Computed values

Task: estimate the DFT-r2SCAN result for BeFe$_2$Ti in Fm-3m.
Answer: density ρ 6.30 g/cc, atomization energy per atom 4.45 eV atom⁻¹ and density of states at the Fermi level 0.79 per eV per atom

Task: estimate the DFT-r2SCAN result for CrFeS$_3$ in Pnma.
Answer: enthalpy of formation -0.74 eV atom⁻¹